DFT results

[DD-RSH-CAM] orthorhombic SrLuAgS3 [Cmcm, no. 63]: calculated band gap = 3.16 eV
[MS2] hexagonal PdAlO2 [P6_3/mmc, no. 194], in the PdGaO2 lattice: calculated band gap = 0.00 eV
[BEEF-vdW] monoclinic RbCl2 [C2/m, no. 12], in the CsCl2 lattice (remark: without LO-TO splitting): highest-frequency Γ mode without LO–TO splitting = 334 cm-1
[HSE06+D3] ScSeCl [Pmmn]: ω_max(Γ) of the simulation cell = 328.0 cm-1
[PET-MAD-S 1.6 (machine-learned potential)] tetragonal YRhGe3 [I4mm, no. 107] (remark: without LO-TO splitting): highest-frequency Γ mode without LO–TO splitting = 278 cm-1
[MACE-MPA-0+D3(BJ) (machine-learned potential)] hexagonal YScCO [P6_3mc, no. 186]: lowest ω_opt(Γ) (< 0 if imaginary) = 61.38 cm-1
[DFT (PBEsol)] cubic MnF3 [Pm-3m, no. 221]: DOS within ~0.2 eV of E_F = 0.138 states/eV per atom, spin polarization around the Fermi energy = 100 %, maximum site-projected spin moment = 3.453 μ_B [experiment: MnF3 (monoclinic, C2/c): ordered moment 4 μB (for Mn, neutron diffraction)]
[WC] B2 LuZn: calculated band gap = 0.00 eV
[MACE-MPA-0 (machine-learned potential)] rhombohedral Pb4Cd2SnTe7 [R3m, no. 160]: ΔH_f = -0.38 eV atom⁻¹
[B1WC] Ag2CdSnSe4 [I-42m]: calculated min. direct gap = 0.651 eV
[r²SCAN+D3(BJ)] In3GaTeS3 [Pm], +1.5% biaxial strain in the (001) plane: V/N = 25.6 Å3/atom
[HSE06 hybrid DFT] cubic CsRbSe [F-43m, no. 216]: calculated band gap = 2.62 eV
[DFT-LDA] tetragonal Cu2ZnPbS4 [I-42m, no. 121]: DOS within ~0.2 eV of E_F = 0.278 states/eV per atom
[PET-OMat-S (machine-learned potential)] tetragonal YNb2Ru3 [P4/mmm, no. 123]: elastic stiffness constant C44 = 50.38 GPa, ν (Hill average) = 0.330, longitudinal wave velocity of the polycrystalline aggregate = 4.946 km s⁻¹, shear sound speed (polycrystalline) = 2.494 km s⁻¹, Θ_D (elastic) = 320.7 K
[r2SCAN meta-GGA] rhombohedral CsLi2BiBr6 [R-3, no. 148], (10-10)-plane biaxial strain: +1%: strain energy = 0.554 meV per atom, mean in-plane stress σ_∥ (positive = tensile) = 0.234 GPa
[PET-OMat-S (machine-learned potential)] Zr4PdAg [P4/mmm]: ΔH_f = -0.30 eV atom⁻¹
[DFT-LDA] monoclinic CaY3Pt4Zn2 [C2, no. 5]: DOS within ~0.2 eV of E_F = 0.581 states/eV per atom
[DFT (PBEsol)] orthorhombic TiPd2 [Immm, no. 71]: incompressibility = 184 GPa
[BEEF-vdW] tetragonal Rb2ZnCl4 [I4/mmm, no. 139] (remark: without LO-TO splitting): highest-frequency Γ mode without LO–TO splitting = 192 cm-1
[r2SCAN meta-GGA] monoclinic CuIn2Cl4 [C2/m, no. 12]: DOS within ~0.2 eV of E_F = 0.397 states/eV per atom
[r2SCAN meta-GGA] monoclinic GeSn4C [Cm, no. 8]: mass density = 6.016 g/cm^3, mean distance to the closest neighbouring atom = 2.306 Å, lattice parameter along the a axis = 13.77 Å, unit-cell edge length b = 4.132 Å, unit-cell parameter c = 5.988 Å, β angle of the conventional unit cell = 115.0 degrees
[HISS] kesterite Ag2ZnSiS4, uniaxially strained by +0.8% along [110]: calculated min. direct gap = 3.596 eV, strain energy = 0.271 meV per atom, applied uniaxial stress (σ > 0 for tension) = 0.513 GPa [experiment: unstrained Ag2ZnSiS4 (Pc): optical gap 3.28 eV]
[PET-OMAD-S+D3(BJ) (machine-learned potential)] tetragonal Cs2SiClBr5 [I4mm, no. 107]: lowest ω_opt(Γ) (< 0 if imaginary) = 48.72 cm-1
[HSE06 hybrid DFT] orthorhombic W2IrNi [Pmm2, no. 25] (remark: doubtful: differences from other cells or methods may come from unequal k-meshes, smearings or other settings; without LO-TO splitting): highest-frequency Γ mode without LO–TO splitting = 229 cm-1
[PET-OMat-S (machine-learned potential)] orthorhombic YRuCu [Imma, no. 74]: lowest ω_opt(Γ) (< 0 if imaginary) = 102.7 cm-1
[DFT-LDA] trigonal RbTlHfF6 [P312, no. 149]: V/N = 19.1 Å3/atom
[SG4] monoclinic FrRbSe3S [Cm, no. 8]: DOS within ~0.4 eV of E_F = 0.450 states/eV per atom
[r²SCAN+SOC] V2Pt3Zn [P4/mmm], +0.75% uniaxial strain along [001]: V/N = 14.1 Å3/atom
[DFT (PBEsol)] monoclinic Li3Au3H4F2 [Cm, no. 8] (remark: doubtful): ε_s = 16.4
[r2SCAN meta-GGA] tetragonal Ta2Mo5 [I4/mmm, no. 139]: ΔH_f = -0.09 eV atom⁻¹
[HISS] tetragonal CuGa2AsS2 [I-4m2, no. 119], uniaxially strained by -1% along [100]: calculated band gap = 1.70 eV
[r2SCAN meta-GGA] trigonal InGaAl4N6 [P3m1, no. 156]: ΔH_f = -1.14 eV atom⁻¹